First-principles data

We ran DFT-r2SCAN on yttrium oxyfluoride (YOF) (space group Pbca, orthorhombic) and found that its static dielectric constant is 13.1.
We ran DFT-r2SCAN on weberite lead antimonate (space group Ima2, orthorhombic) and found that its static dielectric constant is 24.2.
When Zn2SnGeN4 (space group I-4) is calculated with DFT-r2SCAN, the static dielectric constant is 11.3.
When molybdenum(III) oxide (Mo$_2$O$_3$) (space group R$\bar{3}$c, rhombohedral) is calculated with r2SCAN+U and HSE06, the static dielectric constant is 11.5.
We ran DFT-r2SCAN on SrRh$_2$(SeO$_3$)$_4$ (space group P2/m, monoclinic) and found that its static dielectric constant is 8.4.
We ran DFT-r2SCAN on BaMg$_5$As$_4$ (barium magnesium arsenide) (space group P$\bar{3}$m1, trigonal) and found that its static dielectric constant is 19.6.
When As$_2$Se$_2$S (space group C2/m, monoclinic) is calculated with r2SCAN and r2SCAN+rVV10, the static dielectric constant is 44.0.
When VSe4 (space group C2/c) is calculated with r2SCAN+rVV10 and HSE06, the static dielectric constant is 8.2.